{"formula": "AlAs (F-43m) at a substitutional Mg doping level of 6.8×10²⁰ cm⁻³ (Al-site dopant fraction x = 3.12%)", "case": "periodic array of neutral dopants, at the undoped r2SCAN lattice, no spin-orbit coupling", "xc": "DFT-r2SCAN", "remark": "not checked against measurements", "E_VBM − E_F of the pure host at equal hole concentration with a homogeneous compensating background charge [eV]": 0.143}
{"formula": "Si3Ge (P-4m2) with Zn on 6.25% of the Ge sites (7.5×10²⁰ cm⁻³)", "case": "ordered alloy, periodic array of neutral dopants, at the undoped r2SCAN lattice, no spin-orbit coupling", "xc": "TASK on r2SCAN geometries", "remark": "not checked against measurements; the band is ill-defined at some k-points; the Fermi level is uncertain", "height of the valence-band maximum (VBM) above the Fermi energy [eV]": 0.461, "depth of the Fermi level below the CBM [eV]": 1.047}
{"formula": "GaAs (F-43m) with Hg on 3.12% of the Ga sites (6.9×10²⁰ cm⁻³)", "case": "periodic array of neutral dopants, at the undoped r2SCAN lattice, no spin-orbit coupling", "xc": "TASK on r2SCAN geometries", "remark": "not checked against measurements", "height of the valence-band maximum (VBM) above the Fermi energy [eV]": 0.211, "depth of the Fermi level below the CBM [eV]": 1.628}
{"formula": "InAlP2 (P-4m2) with Mg on 6.25% of the Al sites (6.8×10²⁰ cm⁻³)", "case": "ordered alloy, periodic array of neutral dopants, at the undoped r2SCAN lattice, no spin-orbit coupling", "xc": "DFT-r2SCAN", "remark": "not checked against measurements", "height of the valence-band maximum (VBM) above the Fermi energy [eV]": 0.197, "depth of the Fermi level below the CBM [eV]": 2.123}
{"formula": "V-doped 2H-MoSe2 (P63/mmc) with 4.17% of Mo sites substituted (6.7×10²⁰ cm⁻³)", "case": "bulk layered crystal, periodic array of neutral dopants, at the undoped r2SCAN+rVV10 lattice, no spin-orbit coupling", "xc": "r2SCAN on r2SCAN+rVV10 geometries", "remark": "not checked against measurements", "distance of the Fermi level below the top of the valence band when as many holes are added to the undoped host's rigid bands [eV]": 0.287, "DOS at the Fermi level in the rigid-band approximation (undoped host, same hole density) [per eV per cm³]": 3.8e+21}
{"formula": "C-doped BP (F-43m, 6.25% of P sites substituted, 2.7×10²¹ cm⁻³)", "case": "periodic array of neutral dopants, at the undoped r2SCAN lattice, no spin-orbit coupling", "xc": "DFT-r2SCAN", "remark": "not checked against measurements", "height of the valence-band maximum (VBM) above the Fermi energy [eV]": 0.549, "depth of the Fermi level below the CBM [eV]": 1.969}
{"formula": "GaAs (F-43m) with Mn on 3.12% of the Ga sites (6.9×10²⁰ cm⁻³)", "case": "periodic array of neutral dopants, at the undoped r2SCAN lattice, site symmetry -43m, no spin-orbit coupling", "xc": "DFT-r2SCAN", "remark": "not checked against measurements", "distance of the Fermi level below the top of the valence band when as many holes are added to the undoped host's rigid bands [eV]": 0.225, "DOS at the Fermi level in the rigid-band approximation (undoped host, same hole density) [per eV per cm³]": 4.7e+21}
{"formula": "GaSb (F-43m) at a substitutional C doping level of 2.7×10²⁰ cm⁻³ (Sb-site dopant fraction x = 1.56%)", "case": "periodic array of neutral dopants, at the undoped r2SCAN+rVV10 lattice, no spin-orbit coupling", "xc": "DFT-r2SCAN", "remark": "not checked against measurements", "E_VBM − E_F of the pure host at equal hole concentration with a homogeneous compensating background charge [eV]": 0.163}
{"formula": "InSb (F-43m) at a substitutional Be doping level of 2.3×10²⁰ cm⁻³ (In-site dopant fraction x = 1.56%)", "case": "periodic array of neutral dopants, at the undoped r2SCAN+rVV10 lattice, no spin-orbit coupling", "xc": "DFT-r2SCAN", "remark": "not checked against measurements", "height of the valence-band maximum (VBM) above the Fermi energy [eV]": 0.124, "depth of the Fermi level below the CBM [eV]": 0.245}
{"formula": "In-doped Si (Fd-3m, 3.9×10²⁰ cm⁻³, 0.781 at.% substitutional In)", "case": "periodic array of neutral dopants, at the undoped r2SCAN lattice, no spin-orbit coupling", "xc": "DFT-r2SCAN", "remark": "not checked against measurements", "E_VBM − E_F of the pure host at equal hole concentration with a homogeneous compensating background charge [eV]": 0.164}
{"formula": "AlSb (F-43m) at a substitutional Cd doping level of 5.4×10²⁰ cm⁻³ (Al-site dopant fraction x = 3.12%)", "case": "periodic array of neutral dopants, at the undoped r2SCAN+rVV10 lattice, no spin-orbit coupling", "xc": "DFT-r2SCAN", "remark": "not checked against measurements", "height of the valence-band maximum (VBM) above the Fermi energy [eV]": 0.158, "depth of the Fermi level below the CBM [eV]": 1.568}
{"formula": "InSb (F-43m) at a substitutional C doping level of 4.5×10²⁰ cm⁻³ (Sb-site dopant fraction x = 3.12%)", "case": "periodic array of neutral dopants, at the undoped r2SCAN+rVV10 lattice, no spin-orbit coupling", "xc": "LAK on r2SCAN geometries", "remark": "not checked against measurements", "distance of the Fermi level below the top of the valence band when as many holes are added to the undoped host's rigid bands [eV]": 0.198, "DOS at the Fermi level in the rigid-band approximation (undoped host, same hole density) [per eV per cm³]": 3.6e+21}